DFT (r2SCAN) predicts that Ti₃Ta [Imm2] has an electric field gradient (EFG) Vzz at tantalum nuclei of 12.8 ×10²¹ V/m², an EFG asymmetry parameter η at the Ta site of 0.14, a magnitude of e²qQ/h at the Ta site of 981 MHz and a highest Ta NQR frequency of 210 MHz.

r2SCAN shifted to the HSE06 gap predicts that La₂MnZrS₆ [P2₁/c] has a computed absorption threshold measured from the band-gap energy of 0.25 eV, an absorption threshold for vertical transitions at α = 10 μm⁻¹ of 2.81 eV, an α_direct at λ = 589 nm of 0.00 per μm and an ideal PCE at 0.5 μm absorber thickness (direct transitions only) of 11.1 %.

hybrid DFT (HSE06) gives La₂SbS₅Br [Pnma] a computed electronic band gap of 2.12 eV.

hybrid DFT (HSE06) predicts that V₂Fe₃Ge₂ [R3m] has a computed minimum direct energy gap of 1.50 eV and a computed band gap with SOC of 1.23 eV.

r2SCAN+rVV10 predicts that Ca₃LaAs₃ [P2₁3] has a modulus of elasticity in shear of 32.6 GPa, a modulus of elasticity of 81.3 GPa, a Poisson's ratio σ of 0.24, a density of 4.40 g/cm³, a B of 53.1 GPa and an AU of 0.27.

r2SCAN+rVV10 gives InSeBr (indium selenobromide) [C2/m] a minimum indium–bromine bond distance d_min of 2.56 Å and a minimum indium–selenium bond distance d_min of 2.60 Å.

r2SCAN+SOC gives Rb₃Li₂TiF₉ [P3̄m1] a spin splitting of the valence band of 0.00 meV, a k-linear spin-splitting coefficient of the valence band of 0.00 eV Å, a conduction-electron spin splitting of 0.00 meV and a spin-splitting coefficient αCB of 0.00 eV Å.

DFT (r2SCAN) gives Ca₂AgAu₃Zn₄ [P4̄m2] a Bader volume averaged over Ca sites of 14.4 Å^3, a Bader volume averaged over Ag sites of 21.1 Å^3, a Bader volume averaged over Au sites of 27.9 Å^3 and a Bader volume averaged over Zn sites of 16.2 Å^3.

DFT (r2SCAN) gives TaVP [P6̄2m] a wavelength of the dip in R(λ) of 460 nm and a minimum reflectance of the dip of 56 %.

DFT (r2SCAN) predicts that Li₂CaTiO₄ [I4̄2m] has a m*_DOS (electrons) of 7.5 m0, a NC (300 K) of 5.1e+20 per cm³, an energy of the next conduction band above the lowest one of 0.34 eV, a hole effective mass mp* of 3.8 m0, a density of states effective mass of holes of 4.0 m0 and a NV (300 K) of 2e+20 per cm³.

r2SCAN+rVV10 gives Bi₅Sb₃ [Cm] a worst-axis ρ0λ of 356 ×10⁻¹⁶ Ω m².

r2SCAN+U gives CrMoO₃ [R3̄] a ΔE to next VB (same spin) of 0.14 eV.

DFT (r2SCAN) predicts that RbMgAlS₃ [Cmcm] has an energy above the convex hull of 45 meV per atom, an atomization energy per atom of 4.02 eV atom⁻¹ and a density of 2.66 g/cm³.

DFT (r2SCAN) predicts that W2As3 [C2/m] has an elastic stiffness constant C46 of -9.0 GPa.

DFT (r2SCAN) predicts that Fr₂KZnF₆ [Fm3̄m] has an enthalpy of formation of -2.61 eV atom⁻¹.

DFT (r2SCAN) predicts that Ba2CuAu6Ga [R-3m] has a Bader volume averaged over Ba sites of 27.5 Å^3, a Bader volume averaged over Cu sites of 13.3 Å^3, a Bader volume averaged over Au sites of 26.6 Å^3 and a Bader volume averaged over Ga sites of 12.8 Å^3.

DFT (r2SCAN) predicts that BaSrMg2 [P4/mmm] has a K0 of 18 GPa.

DFT (r2SCAN) predicts that Ba₂Ag₂SeSF₂ [P4mm] has a ratio of bulk modulus to shear modulus of 2.17, a longitudinal wave speed cL of 3.83 km s⁻¹, a transverse speed of sound of 2.05 km s⁻¹, an average sound velocity of 2.29 km s⁻¹, a Debye temperature of 244 K and a κ_min of 0.57 W/m-K.

DFT (r2SCAN) gives CaBiO₂F [P2₁/m] a hole mass along the a-axis of 0.73 m0, a hole eff. mass (b direction) of 1.1 m0 and a hole effective mass perpendicular to the ab plane of 45 m0.

r2SCAN+U+rVV10 predicts that SrMn₃I₈ [R3̄m] has a Bader volume averaged over Sr sites of 19.1 Å^3, a Bader volume averaged over Mn sites of 14.1 Å^3 and a Bader volume averaged over I sites of 47.2 Å^3.

DFT (r2SCAN) gives In₃Ga [Cmcm] a N(EF) of 0.44 per eV per atom.

DFT (r2SCAN) gives ScRhAu₂ [I4/mmm] a reflectance at a wavelength of 450 nm of 50 %, a reflectance at a wavelength of 550 nm of 53 %, a reflectance at a wavelength of 633 nm of 50 % and a reflectance at a wavelength of 650 nm of 50 %.

DFT (r2SCAN) gives TlHP2O6 [P-1] an electron effective mass m* (in-plane) of 0.96 m0, a m*_DOS (electrons) of 1.6 m0, a NC (300 K) of 5e+19 per cm³, an energy of the next conduction band above the lowest one of 0.59 eV, a hole effective mass mp* of 3.0 m0 and an effective mass of holes within the layers of 2.1 m0.

DFT (r2SCAN) predicts that CsAsF₄ (cesium tetrafluoroarsenite) [P2₁] has a K0 of 15 GPa.